Calculated properties

Hf3Ru2N5 (Immm) / PW91 (remark: doubtful: it includes the strain energy of another functional's geometry) / heat of formation: -0.96 eV/atom
fluorite CdF2 (Fm-3m) / DFT (LDA) (remark: doubtful: it includes the strain energy of another functional's geometry) / heat of formation: -2.38 eV/atom [measured: formation enthalpy = -164.9 kcal/mol (298 K)]